First-principles data

Compound	System	Theory	Remark	Result
amorphous SiO2 with 4.1 Si-CH3 per nm²	recoil ejection of CH3 from the surface, individual trajectory after a 4.993 eV surface-normal kick toward the vacuum on CH3 as a whole, linked to the slab by 1 C–Si bond, its C located 0.82 Å below the uppermost atom, 1.45 nm² cell at 0 K	r2SCAN molecular dynamics	a learned potential made the glass	CH3 center-of-mass kinetic energy along the surface normal at 6.85 fs 3.79 eV; CH3 center-of-mass kinetic energy along the surface normal at 14.71 fs 2.18 eV; CH3 center-of-mass kinetic energy along the surface normal at 26.71 fs 0.96 eV; CH3 center-of-mass kinetic energy along the surface normal at 43.21 fs 0.50 eV
Si(111), with one CH3 on each top Si atom	recoil ejection of CH3 from the surface, individual trajectory after a 3.687 eV surface-normal kick toward the vacuum on CH3 as a whole, linked to the slab by 1 C–Si bond, its C located 0.40 Å below the uppermost atom, 1.15 nm² cell at 0 K	r2SCAN molecular dynamics	-	CH3 center-of-mass kinetic energy along the surface normal at 8.21 fs 2.64 eV; CH3 center-of-mass kinetic energy along the surface normal at 18.71 fs 1.37 eV; CH3 center-of-mass kinetic energy along the surface normal at 32.21 fs 0.69 eV; CH3 center-of-mass kinetic energy along the surface normal at 51.71 fs 0.38 eV; CH3 center-of-mass kinetic energy along the surface normal at 77.21 fs 0.23 eV